{"compound": "MgIn2GeN4", "space_group": "I-42m", "method": "DFT-r2SCAN", "remark": "without LO-TO splitting", "top zone-centre optical mode [cm^-1]": 694}
{"compound": "LaPdZnGe2", "space_group": "I-4m2", "system": "-1% biaxial strain in the (110) plane", "method": "PET-MAD-S 1.6 (machine-learned potential)", "remark": "without LO-TO splitting", "top zone-centre optical mode [cm^-1]": 225}
{"compound": "Zr2S2SeTe", "space_group": "P3m1", "system": "on the lattice of Pt2S2SeTe", "method": "r2SCAN+rVV10", "remark": "without LO-TO splitting", "top zone-centre optical mode [cm^-1]": 359}
{"compound": "RuTi₂Hf₂", "space_group": "R3̄m", "method": "DFT-PBEsol", "remark": "without LO-TO splitting", "top zone-centre optical mode [cm^-1]": 239}
{"compound": "In₂GeI₄", "space_group": "C2/m", "method": "DFT-PBEsol", "remark": "without LO-TO splitting", "top zone-centre optical mode [cm^-1]": 131}
{"compound": "CuNb₃", "space_group": "Pm3̄n", "method": "PET-OMAD-S (machine-learned potential)", "remark": "without LO-TO splitting", "top zone-centre optical mode [cm^-1]": 213}
{"compound": "half-Heusler IrTaGe", "system": "ε_biax = +1% in the (110) plane", "method": "DFT-r2SCAN", "remark": "without LO-TO splitting", "top zone-centre optical mode [cm^-1]": 208}
{"compound": "Ba4SiGeS4Se4", "space_group": "Pm", "system": "-0.75% uniaxial strain along [010]", "method": "DFT-PBEsol", "remark": "without LO-TO splitting", "top zone-centre optical mode [cm^-1]": 514}
{"compound": "Sn2Pb3Si3", "space_group": "R3m", "method": "DFT-PBEsol", "remark": "without LO-TO splitting", "top zone-centre optical mode [cm^-1]": 525}
{"compound": "Ag3Si", "space_group": "Pmm2", "method": "PET-MAD-S 1.6 (machine-learned potential)", "remark": "without LO-TO splitting", "top zone-centre optical mode [cm^-1]": 202}
{"compound": "In₄CuNi", "space_group": "P4/mmm", "method": "DFT-PBEsol", "remark": "without LO-TO splitting", "top zone-centre optical mode [cm^-1]": 196}
{"compound": "NiCoGe₂Si₂", "space_group": "R3̄m", "method": "PET-OMat-S (machine-learned potential)", "remark": "without LO-TO splitting", "top zone-centre optical mode [cm^-1]": 308}
{"compound": "In8P7As", "space_group": "P3m1", "method": "PET-OMat-S (machine-learned potential)", "remark": "without LO-TO splitting", "top zone-centre optical mode [cm^-1]": 316}
{"compound": "Ca₂SSe", "space_group": "R3̄m", "system": "ε_biax = -1.5% in the (0001) plane", "method": "DFT-r2SCAN", "remark": "without LO-TO splitting", "top zone-centre optical mode [cm^-1]": 274}
{"compound": "Mg4SSe2Te", "space_group": "P-4m2", "method": "DFT (LDA)", "remark": "without LO-TO splitting", "top zone-centre optical mode [cm^-1]": 341}
{"compound": "PtNO₂F₆", "space_group": "Cmmm", "system": "at a pressure of 1.5 GPa", "method": "rVV10", "remark": "without LO-TO splitting", "top zone-centre optical mode [cm^-1]": 2315}